{"formula": "α-cristobalite SiO2(101) with 4.9 single silanols per nm²", "case": "band of the antisymmetric Mo-Cl stretch of Cl bonded to Mo (one mode per cell) at the reacting site before the step O-MoCl4* + SiH4 → O-MoHCl3* + SiH3Cl (earlier: MoCl5 binds at O-H and loses Cl as HCl), 1.6 nm² cell", "xc": "r2SCAN+rVV10", "mean length of the bonds involved in the stretch [Å]": 2.246, "Cartesian force constant of the bonded pair projected onto the bond axis [eV/Å²]": 14.7}
{"formula": "β-Si3N4(0001) (6.0 NH2/nm², 6.0 NH/nm²)", "case": "N atom (in C2H10N3Si; bonded to H, N and Si) of the adsorbed product of the step N-SiH(NMe2)2* + N2H4 → N-SiH(NMe2)(NHNH2)* + HNMe2 (earlier: SiH(NMe2)3 binds at N-H and loses NMe2 as HNMe2), coverage 0.67 per nm²", "xc": "PBEsol ΔSCF on r2SCAN+rVV10 geometries", "remark": "its lab check passed, but had no case like this; the product may have lower forms", "EB(N 1s) (adsorbate-free surface E_vac = 0, calibrated to one experimental line) [eV]": 403.27, "N 1s core-level shift with respect to the substrate line [eV]": 2.72}
{"formula": "monoclinic Ga2O3", "case": "Li incorporated on the Ga sublattice next to Si incorporated on the Ga sublattice (Li_Ga–Si_Ga), charge -1, at a 4-fold site of Ga and a 6-fold site of Ga, C1 symmetry", "xc": "HSE06 at r2SCAN's lattice", "interatomic distance d_Si–O from the defect Si, averaged over 4 adjacent O atoms [Å]": 1.644}
{"formula": "single Mn adatom on Cu(110) with both in-plane lattice constants reduced by 3%", "xc": "transition-state theory on r2SCAN+rVV10", "remark": "not checked against measurements", "Γ_hop per path in the easiest direction at 25 °C [s⁻¹]": 7.5e+09, "Γ_hop per path in the easiest direction at 100 °C [s⁻¹]": 2.3e+10, "Γ_hop per path in the easiest direction at 250 °C [s⁻¹]": 8.4e+10}
{"formula": "lone H ad-atom on Zn(0001)", "xc": "transition-state theory on r2SCAN+rVV10", "remark": "this method missed its lab check on barriers; only a scale, as the barrier is under 3 kT", "Γ_hop per path in the easiest direction at 250 °C [s⁻¹]": 1e+12, "Γ_hop per path in the easiest direction at 400 °C [s⁻¹]": 1.6e+12}
{"formula": "atomic I adsorbed on Ni/Si-terminated NiSi(111) precovered with 6.0 I per nm²", "case": "1.16 nm² cell", "xc": "rev-vdW-DF2", "remark": "the surface itself rearranges; the layer rearranges into a higher form than its reference, and a lower one may exist", "q_Bader(ads) [e]": -0.28, "Δφ on adsorption [eV]": 0.01, "highest harmonic vibrational frequency of the adsorbate [cm⁻¹]": 120}
{"formula": "Ir", "sg": "Fm-3m", "case": "cleavage through a sheet of Sc on Ir sites in the (111) plane, 3.91 Sc per nm² or 1 per 4 primitive cells of the plane, neutral cell, cut between atomic planes 2.22 Å apart", "xc": "r²SCAN", "cohesive stress at a rigid separation of 0.25 Å [GPa]": 34.2, "cohesive stress at a rigid separation of 0.45 Å [GPa]": 40.3, "cohesive stress at a rigid separation of 0.65 Å [GPa]": 37.9, "cohesive stress at a rigid separation of 0.9 Å [GPa]": 30.7, "cohesive stress at a rigid separation of 1.4 Å [GPa]": 16.3, "cohesive stress at a rigid separation of 2.2 Å [GPa]": 4.85}
{"formula": "Al3Hf", "sg": "I4/mmm, tetragonal", "case": "0.2 at.% excess Hf, D022 structure", "xc": "PBEsol + dilute-defect thermodynamics", "remark": "the same calculation in r2SCAN missed its lab check on diffusion in compounds; a lower path may exist", "effective diffusion activation energy parallel to c at 300 °C, divacancy mechanism, including formation and migration terms [eV]": 6.57, "effective activation energy of Hf interstitial diffusion along the c axis at 300 °C (formation + migration) [eV]": 3.90}
{"formula": "amorphous In-Ga-Zn-O (In:Ga:Zn = 3:1:1)", "case": "Ga atom (bonded to 5 O; to 4 O without the defect; 3.36 Å from the defect) at interstitial H (charge +1; as a hydroxyl; nearest metals Zn at 2.3 Å, In at 2.6 Å, In at 2.6 Å, In at 2.6 Å and In at 3.0 Å)", "xc": "r²SCAN", "remark": "such values missed their lab check; a learned potential made the glass; the structure isn't a minimum in HSE06; includes a lasting rearrangement of the glass", "⁷¹Ga quadrupolar coupling constant C_Q [MHz]": 19.6, "electric field gradient asymmetry parameter": 0.14}
{"formula": "amorphous Ga-Zn oxide (Ga:Zn = 2:1)", "case": "O atom (neighbours Ga at 1.87 Å (which has 5 O), Ga at 1.92 Å (3 O), Zn at 1.93 Å (4 O); 3.07 Å from the defect) at an O vacancy (charge 0; the missing O was bonded to 3 Ga; nearest metals Ga at 1.6 Å, Ga at 1.7 Å, Ga at 2.4 Å, Ga at 2.8 Å and Zn at 3.1 Å), 1 eV broadening, energy scale calibrated to ZnO's measured peak", "xc": "r2SCAN with a full core hole", "remark": "such values missed their lab check; a learned potential made the glass; includes a lasting rearrangement of the glass", "oxygen K-edge XAS onset (0.25 Mb cross-section threshold) [eV]": 531.98, "intensity-weighted mean energy of the O K-edge absorption (528–548 eV) [eV]": 538.81, "position of the 1st of 3 absorption peaks at the O K edge [eV]": 534.6, "O K-edge absorption peak energy (2nd of 3 peaks) [eV]": 537.6, "position of the 3rd of 3 oxygen K-edge X-ray absorption peaks [eV]": 540.7}
{"formula": "ferroelectric LiNbO3", "sg": "R3c", "case": "Sr on Li's site", "xc": "DD-RSH-CAM", "remark": "a further charge may be stable; this method missed its lab check", "maximum stable charge state [e]": 1, "lowest charge state that is stable [e]": 0.00}
{"formula": "HfO2", "sg": "Pca21", "case": "C on O's site next to C on O's site, charge -1, spin 1/2, on the O site with 4 Hf at a mean 2.18 Å and the O site with 4 Hf at a mean 2.18 Å, about C1 symmetry, nucleus: Hf with 5 O at 2.07 to 2.22 Å and 2 C at 2.14 to 2.18 Å, 2.18 Å from the atom with the most spin", "xc": "DD-PBE0 on HSE06 geometries", "remark": "hardly checked against measurements for such a metal; the electron may be partly the host's own; the orbital term is left out, and may be large; the isotropic part lacks core polarization", "isotropic hyperfine coupling constant of ¹⁷⁷Hf [MHz]": -10.4, "¹⁷⁷Hf anisotropic hyperfine parameter b (A∥ = a + 2b) [MHz]": 0.37}
{"formula": "a Si dangling bond (backed by two Si and one Ge) near the interface of HfO2/SiO2 on Si0.5Ge0.5(001) strained to Si", "case": "0.6 Å into the Si0.5Ge0.5 from interface 4, the lower (001) face of Si0.5Ge0.5 against SiO2, total charge 0, reaction: Si• + H2 → Si-H + H", "xc": "HISS", "remark": "one path at one site in one model; the same calculation in HSE06 missed its lab check", "asymptotic reaction energy (separated reactants to separated products) [eV]": 1.14}
{"formula": "gas-phase reaction Hf(CH3O)(MeCp)2(CH3) + SiH(NH2)3 → HfH(MeCp)2(CH3) + Si(NH2)3(OCH3)", "case": "second reactant: a molecular model of a hydride on nitride; surface modeled: silicon nitride", "xc": "PW6B95-D3(BJ)//ωB97X-D3(BJ)", "remark": "not checked against measurements; the saddle lies below the separated products; part of the path wasn't followed, so the barrier may be higher", "ΔH‡(298 K) from separated reactants on the singlet surface [kJ mol⁻¹]": 7.6}
{"formula": "gaseous SbCl3(NHMe2)", "case": "name: trichloro(dimethylamine)antimony", "xc": "ωB97M-V//ωB97X-D3(BJ)", "remark": "not checked against measurements", "vertical ionisation energy (VIE) [eV]": 9.30, "AIE (cation is a loosely bound fragment complex) [eV]": 8.13, "electron affinity (vertical) [eV]": 0.08, "adiabatic electron affinity [eV]": 1.57, "vertical photodetachment energy of the anion [eV]": 3.52}
{"formula": "V2N", "sg": "P-31m, trigonal", "case": "Hf diffusion by exchange with a vacancy, on V's site, paired with a vacancy of V", "xc": "RPBE on r2SCAN geometries", "remark": "the same calculation in r2SCAN missed its lab check", "activation energy of diffusion at a fixed vacancy concentration [eV]": 2.29}
{"formula": "ZrN", "sg": "Fm-3m", "case": "in tension along [221], other stresses relaxed", "xc": "RPBE", "remark": "the same calculation in r2SCAN missed its lab check", "theoretical tensile strength, taken at the first true-stress peak [GPa]": 43.6}
{"formula": "antipolar orthorhombic (Pbca) ZrO2 where La occupies 6.25% of the cation sites and the O sublattice has 1.56% compensating and 3.12% uncompensated vacancies", "case": "stress-free, one quasi-random Zr30La2O61 cell", "xc": "DFT-LDA", "remark": "not checked against measurements", "shortest lattice parameter of the pseudocubic cell [Å]": 5.001, "pseudocubic lattice parameter bpc, with apc ≤ bpc ≤ cpc [Å]": 5.057, "longest pseudocubic lattice parameter [Å]": 5.234}
{"formula": "AuAl2", "sg": "Fm-3m, cubic", "case": "Y incorporated on the Au sublattice (Y_Au)", "xc": "r²SCAN", "remark": "not checked against measurements", "defect formation energy of dissolved Y, chemical potentials fixed by bulk Y and bulk Au [eV]": 3.16}
{"formula": "subsurface N migration toward the (10-10) surface of Ru", "case": "the most weakly bound atom of an adsorbed layer of 10.1 N atoms/nm² (7 per cell), with the others left on the surface, from its most stable site up to 2.15 Å deep to that on the surface", "xc": "r2SCAN+rVV10 on rescaled rev-vdW-DF2 geometries", "remark": "not checked against measurements; metastable, as a structure with another adatom moved lies lower; the saddle leads to a state with another adatom moved", "ZPE-uncorrected overall barrier [eV]": 0.38}
{"formula": "Br_Mo defect 1.7 Å beneath the Si-terminated hexagonal MoSi2(10-11) surface", "case": "Br relaxes off the site", "xc": "r2SCAN+rVV10 on rescaled rev-vdW-DF2 geometries", "remark": "the same calculation in rev-vdW-DF2 missed its lab check on pure metals; a host atom moved far off its site; metastable, as a structure with a displaced host atom lies lower; reference state: a host atom moved far off its site", "energy change on moving the impurity to this site from an equivalent site 4.6 Å below the surface [eV]": -4.71}
{"formula": "diamond cubic Si", "sg": "Fd-3m", "case": "Ge on Si's site next to interstitial F, net spin 1 μB at charge 0 and 0 μB at charge -1, in a metastable form at charge -1", "xc": "r²SCAN", "remark": "one charge is never the lowest (negative U); it has rearranged away from the named sites; the pair isn't bound at some charges; one charge would lose its carrier to a band; from an extrapolated curve; such values missed their lab check", "Franck–Condon relaxation energy in charge state -1 after a vertical transition from charge state 0 [eV]": 0.06, "SHR in charge state -1, from the geometry of charge state 0": 5.5}
{"formula": "hydroxylated alpha-phase Al2O3(0001) carrying 5.1 on-top OH and 5.1 bridging OH per nm²", "case": "etch step *Al + *OH + HCl(g) → *Al-Cl + H2O(g) (HCl turning OH into H2O), 1.37 nm² cell", "xc": "HSE06-D3(BJ)//r2SCAN+rVV10", "remark": "the saddle covers only a later part of the step", "calculated thin-slab band gap including surface states at the transition state [eV]": 6.29}
{"formula": "free-standing (010) slab of polar orthorhombic (Pca21) Hf0.5Zr0.5O2 with 6 cation layers", "case": "polar axis c, Hf and Zr in alternate planes, 2×1 cell, bare, doped with 2 N for O and 1 O vacancy per 53 Å² cell, dopants in the middle layers", "xc": "one-shot HSE06 on r2SCAN+rVV10 orbitals and geometries", "remark": "not checked against measurements; the doped film is only metastable; includes a rearrangement of a face", "nitrogen doping energy ΔE for film + NH3 → doped film + H2O [eV per N]": 2.542}